Simulation summary

MACE-MPA-0 (machine-learned potential) gives VMnB₄ [Pmmm] ((100)-plane biaxial strain: -2.4%) an energy relative to the unstrained structure of 15.76 meV per atom and an average in-plane stress (tensile positive) of -14.68 GPa.
DFT (LDA) gives ordered Ge₀.₅Si₀.₅O₂ [C2] (+1.6% biaxial strain in (001), no Poisson relaxation) an energy relative to the unstrained structure of 0.974 meV per atom and an average in-plane stress (tensile positive) of 1.015 GPa.
DFT-PBE predicts that SnWO₅ [Pmc2₁] ((100)-plane biaxial strain: +0.8%) has an energy relative to the unstrained structure of -0.182 meV per atom and an average in-plane stress (tensile positive) of 0.168 GPa.
DFT-r2SCAN gives YSc₂N₃ [C2/m] ((001)-plane biaxial strain: +1.5%) an energy relative to the unstrained structure of 7.625 meV per atom and an average in-plane stress (tensile positive) of 6.367 GPa.
MACE-MPA-0 (machine-learned potential) predicts that ordered In₀.₅Ga₀.₅AlO₃ [Cm] (+1.5% shear, axes [001] and [010]) has an energy relative to the unstrained structure of 0.162 meV per atom and a shear stress of 0.310 GPa.
DFT (LDA) predicts that Pb₄SnSe₅ [I4/mmm] (+2.25% shear, axes [100] and [001]) has an energy relative to the unstrained structure of 0.757 meV per atom and a shear stress of 0.384 GPa.
r2SCAN+D3(BJ) gives α-AuO₂F₆ ((001)-plane biaxial strain: +3%) an energy relative to the unstrained structure of 1.218 meV per atom and an average in-plane stress (tensile positive) of 0.961 GPa.
MACE-MPA-0 (machine-learned potential) gives Ti₂CN [Cmmm] (+3% shear, axes [100] and [010]) an energy relative to the unstrained structure of 5.938 meV per atom and a shear stress of 6.465 GPa.
SevenNet-0 (machine-learned potential) gives BaNi2GeAs [C2/m] (-1% uniaxial strain along [010]) an energy relative to the unstrained structure of 0.414 meV per atom and an axial stress under uniaxial loading (tensile positive) of -0.631 GPa.
MACE-MPA-0 (machine-learned potential) predicts that Sr₂RuNbO₆ [I4/m] (+1.5% biaxial strain in (001), no Poisson relaxation) has an energy relative to the unstrained structure of 5.934 meV per atom and an average in-plane stress (tensile positive) of 4.648 GPa.
Stillinger-Weber (force field) gives ordered CdS₀.₅Se₀.₂₅Te₀.₂₅ [Cm] (-1.5% [010] uniaxial strain) an energy relative to the unstrained structure of 1.514 meV per atom and an axial stress under uniaxial loading (tensile positive) of -1.184 GPa.
DFT-HSE06 gives CaB₆ [Pm3̄m] ((110)-plane biaxial strain: +0.8%) (remark: doubtful: it includes the strain energy of another functional's geometry) an energy relative to the unstrained structure of 1.603 meV per atom.
rev-vdW-DF2 gives NbOCl₃ [P4₂/mnm] ((001)-plane biaxial strain: -1.2%) an energy relative to the unstrained structure of 1.125 meV per atom and an average in-plane stress (tensile positive) of -0.415 GPa.
rigid-ion Morse (force field) gives rutile SnO₂ [P4₂/mnm] (+2.4% biaxial strain in (110), no Poisson relaxation) an energy relative to the unstrained structure of 22.18 meV per atom and an average in-plane stress (tensile positive) of 11.63 GPa.
CHGNet 0.3.0 (machine-learned potential) gives ordered PbMgS₁.₇₅Se₀.₂₅ [Cm] ((100)-plane biaxial strain: -1%) (remark: doubtful: it relaxed to a cell whose proportions differ from the given one's by over 8%) an energy relative to the unstrained structure of 0.270 meV per atom and an average in-plane stress (tensile positive) of -0.150 GPa.
Stillinger-Weber (force field) gives an ultrathin sheet of Mo₃Se₅S (biaxial in-plane strain ε = +1.5%) an energy relative to the unstrained structure of 5.593 meV per atom and a mean in-plane stress (σ_xx + σ_yy)/2 (negative in compression) of 1.857 N/m.